Simulation summary

Formula	Case	Method	Remark	Acceptor level (0/-) above Ev [eV]	Acceptor level (0/-) below Ec [eV]
aluminum nitride	defect pair of a substitutional Be impurity at the Al site and a N vacancy, N↑ − N↓ equivalent to 0 μB at q = 0 and 1 μB at q = -1	HISS	this method missed its lab check	5.69	0.93